Simulation summary

G0W0@ωB97X-D3(BJ)//ωB97X-D3(BJ) predicts that gaseous CHF2O (name: difluoromethoxy radical) (remark: not checked against measurements) has an electron binding energy of occupied level 7, numbered downward from the highest with degenerate levels taken together of 16.9 eV, an electron binding energy of occupied level 8, numbered downward from the highest with degenerate levels taken together of 18.8 eV, an electron binding energy of occupied level 9, numbered downward from the highest with degenerate levels taken together of 19.3 eV, an electron binding energy of occupied level 10, numbered downward from the highest with degenerate levels taken together of 20.1 eV, an electron binding energy of occupied level 11, numbered downward from the highest with degenerate levels taken together of 20.2 eV and an electron binding energy of occupied level 12, numbered downward from the highest with degenerate levels taken together of 20.8 eV.
HSE06 on r2SCAN geometries gives an O atom (bonded to 2 In, 1 Ga and 1 Zn; 3.93 Å from the defect) at interstitial H (charge -1; as a hydroxyl; nearest metals Zn at 2.6 Å, Ga at 2.7 Å, In at 2.7 Å, In at 2.7 Å and Zn at 3.1 Å) in amorphous mixed oxide of indium, gallium and zinc in the atomic proportions 2:1:1 (remark: such values missed their lab check; a learned potential made the glass; it may ionize in a larger cell; metals trap two of the electrons, and in HSE06 such forms are almost never as stable as charge +1) a nuclear quadrupole coupling constant C_Q of ¹⁷O of -2.67 MHz.
ωB97X-D3(BJ) predicts that the transition state of the gas-phase protolysis Rh(EtCp)(CO)2 + CH3OH → Rh(CH3O)(CO)2 + EtCpH (singlet path; EtCpH: 1-ethylcyclopentadiene) has a magnitude of the imaginary wavenumber of 845 cm-1 and a Hirshfeld charge of the first reactant fragment of 0.12 e.
RPBE//r2SCAN+rVV10 gives the etch step (*Si)2(*SiBr)SiBr + H2O(g) → (*Si)2(*SiBr)Si(OH) + HBr(g) (H2O replacing Br) on (100) silicon with a 2×1 dimer reconstruction and every dimer atom singly Br-terminated (1.18 nm² surface cell) (remark: not checked against measurements) an adsorption energy E_ads before reaction (negative = exothermic) of 0.41 eV, an overall reaction energy (isolated reactants to isolated products) of -0.02 eV, an adsorbed product complex energy with respect to the isolated reactants of 0.00 eV and a desorption energy E_des of the volatile product of -0.02 eV.
HSE06 on r2SCAN geometries gives a Ga atom (bonded to 4 O; 3.80 Å from the defect) at an O vacancy holding one H (charge -1; as H on metal; the missing O was bonded to 2 Ga and 1 Zn; nearest metals Ga at 1.5 Å, Ga at 1.7 Å, Zn at 2.1 Å, Zn at 3.2 Å and Zn at 3.4 Å) in amorphous In-Ga-Zn oxide (In:Ga:Zn = 1:1:2) (remark: such values missed their lab check; a learned potential made the glass; metals trap two of the electrons, and in HSE06 such forms are almost never as stable as charge +1) a ⁷¹Ga C_Q of -8.9 MHz.
DD-PBE0 predicts that O at an interstitial site in a-InGaZnO₄ (at a site where it rests at charge 0 as a peroxide ion, with O bonded to Ga at 1.87 Å, Zn at 2.24 Å, and O bonded to Zn at 2.02 Å, Zn at 2.17 Å, In at 2.31 Å, Fermi level at the conduction band minimum, against ½O2) (remark: a learned potential made the glass; not checked against measurements, and a related check on crystals missed; one site in one model; includes a lasting rearrangement of the glass) has a defect formation energy, q = 0 of 1.05 eV.
HSE06 predicts that an O vacancy in the interfacial region of orthorhombic HfO₂(100) on amorphous SiO₂ (1.8 Å into the orthorhombic HfO2 from interface 2, at a site bonded to 3 Hf, Fermi level at the VBM of orthorhombic HfO2, against O2 molecules) (remark: one site in one model; not checked against measurements) has a formation energy (q = -2) of 16.86 eV.
r2SCAN gives In at the (20-21)[1-210] symmetric tilt grain boundary in hcp Ru (substituting for Ru 2.4 Å from the boundary plane, one solute atom per 0.72 nm²) (remark: this method missed its lab check) a ΔE_seg (bulk Ru substitutional reference, negative = exothermic segregation) of -0.21 eV.